Q: What does DFT (PBEsol) give for a (110)-oriented AgNaO surface (I4/mmm) (film thickness 19.9 Å)?
A: The E_vac − E_VBM is 3.98 eV.

Q: What does MACE-MPA-0 (machine-learned potential) give for Co2PdPtSi2Ge2 (Pm)?
A: The bulk elastic modulus is 161 GPa.